Computed values

Task: estimate the r2SCAN meta-GGA result for Cd6ZnSe7 in R3m.
Answer: formation energy -0.76 eV atom⁻¹

Q: What does LAK give for Ti3MgC in Pm-3m?
A: The near-Fermi-level density of states (DOS, window half-width ≈ 0.2 eV) is 0.547 states/eV per atom.

Task: estimate the HSE06+D3(BJ) result for In2Ga2Se3Te in Cm.
Answer: effective mass of electrons 0.13 m_e

Task: estimate the PET-OMAD-S (machine-learned potential) result for NbTiVSi6 in Fmm2.
Answer: incompressibility 153 GPa

Task: estimate the DFT (PBEsol) result for scheelite LuNbO4.
Answer: cell volume per atom 11.7 Å³/atom

Task: estimate the HISS result for Ta4Au in I4/m.
Answer: cell volume per atom 17.8 Å³/atom

Q: What does MACE-MPA-0 (machine-learned potential) give for Ba2Mg2P2O in I4/mmm?
A: The incompressibility is 48 GPa.

Q: What does DFT (PBEsol) give for RbFeF6 in R-3m (remark: without LO-TO splitting)?
A: The maximum zone-center phonon frequency (no LO-TO splitting) is 666 1/cm.

Task: estimate the MACE-MPA-0 (machine-learned potential) result for MgHfAu4Zn2 in P4/mmm.
Answer: formation energy -0.42 eV atom⁻¹

Task: estimate the DFT (PBEsol) result for YPd2ZnGa2 in P-3m1.
Answer: cell volume per atom 17.1 Å³/atom

Task: estimate the PBEsol+DMFT result for Rh2Ni2AsP in P4mm.
Answer: largest lasting magnetic moment of any d shell in the paramagnetic regime 0.026 μ_B, instantaneous d-shell moment (maximum over sites) 1.193 μ_B and effective mass enhancement 1.166

Task: estimate the HSEsol result for Ta2AuZn in P4/mmm.
Answer: near-Fermi-level density of states (DOS, window half-width ≈ 0.2 eV) 0.428 states/eV per atom, Fermi velocity averaged over the Fermi surface 7.242 10⁵ m/s, Voigt–Reuss–Hill shear modulus 83.80 GPa, modulus of elasticity (Hill average) 219.9 GPa, elastic tensor component C11 329.0 GPa and elastic tensor component C12 94.18 GPa

Task: estimate the revTPSS result for CuIn2SnBi in P3m1.
Answer: near-Fermi-level density of states (DOS, window half-width ≈ 0.2 eV) 0.534 states/eV per atom

Task: estimate the DFT (PBEsol) result for KAg2Sb in Fm-3m.
Answer: frequency of the lowest Γ-point optical mode (negative values denote imaginary frequencies) 49.34 1/cm

Q: What does PBEsol+DMFT give for A15 Cr3Pt in Pm-3n?
A: The largest lasting magnetic moment of any d shell in the paramagnetic regime is 0.614 μ_B, the instantaneous d-shell moment (maximum over sites) is 2.148 μ_B and the effective mass enhancement is 1.641.

Q: What does r2SCAN meta-GGA give for HfPS in P4/nmm?
A: The cell volume per atom is 16.6 Å³/atom.